With r2SCAN, we obtain for Hg2Ge2P3Bi (C2) a min. optical phonon freq. at Γ (imag. as negative) of 22.26 1/cm.

With HSE06, we obtain for Li3Au3HF5 (Cm) a density ρ of 7.925 g cm⁻³, a mean nearest-neighbor separation of 1.885 angstrom, a lattice parameter a of 5.239 angstrom, a b-axis length of 9.063 angstrom, a lattice constant c of 6.479 angstrom and a conventional unit cell angle β of 105.4 deg.

Calculations on BSe (R-3m) (under biaxial strain of +1.6% in the (0001) plane, other dimensions fixed) with HSE06+D3(BJ) yield a strain energy of 7.315 meV atom⁻¹ and an average in-plane stress (σ_xx + σ_yy)/2 (tensile > 0) of 4.583 GPa.

With SCAN, we obtain for Y6InBiCO (F-43m) a near-Fermi-level density of states (DOS, window half-width ≈ 0.4 eV) of 0.612 states/eV per atom and an Y6InBiO2–Y6InBiC2 mixing energy (Fm-3m endmembers as reference) of -23.60 meV atom⁻¹.

With r2SCAN+rVV10, we obtain for CdBi2PbO6 (R3) an effective mass of electrons of 3.25 m₀.

Calculations on CuSO4 (I-4) with r2SCAN+D4 yield a magnetic moment of 0.17 Bohr magnetons per atom.

With r2SCAN+D3(BJ)-ATM, we obtain for KCuSe (Cmcm) (at the lattice parameters of KCuS) (remark: without LO-TO splitting) a highest Γ-point phonon frequency of 341 1/cm.

With PBEsol, we obtain for In5GaN6 (P2/m) an enthalpy of formation of 0.15 eV atom⁻¹.